Simulation summary

| formula | symmetry | case | method | remark | result |
|---|---|---|---|---|---|
| monoclinic Y₂In₂Sc₄Al₃GaN₁₂ | C2 | - | GGA-PBE | - | average volume per atom 11.6 Å³ per atom |
| SiGe5N8 | Pm | B substituting for Ge (site 3 of 5), 1 in 10 | r²SCAN | doubtful: it includes the strain energy of another functional's geometry | substitution energy 0.55 eV |
| trigonal Ag₂In₃ | P-3m1 | (10-10)-oriented surface, slab thickness = 12.2 Å | AM05 | doubtful: it includes the strain energy of another functional's geometry | specific surface energy 0.67 J/m^2 |
| trigonal Ge₂SbGaTe₅ | P3m1 | point defect Bi_Sb, 1/4 substitution | r²SCAN | doubtful: it includes the strain energy of another functional's geometry | substitution energy -0.25 eV |
| monoclinic BiSb₃Se₂Te₄ | Pm | 2D sheet, 2-layer | PBEsol+D3 | - | EA 4.46 eV |
| Ta2O5 | Pmmn | Cl substituting for O (site 3 of 3), 10% Cl | GGA-PBEsol | - | a 3.844 Å; lattice constant b 14.09 Å; lattice parameter c 3.845 Å; average distance from the impurity site to the 2 nearest atoms 2.466 Å; ΔV_atom/V_atom 7.907 % |
| FeCo2Ni3 | P4mm | (110) surface, 3.5 Å film | AM05 | - | magnetic moment 1.44 Bohr magnetons per atom |
| monoclinic TiMo₂SnS₈ | C2/m | - | GFN1-xTB (tight binding) | - | density of states N(E) averaged over approximately EF ± 0.4 eV 0.667 states/eV per atom |